DFT results

Within WC, Mg2CdHgSe4 (No. 8) is found to have a theoretical band gap E_g of 0.68 eV.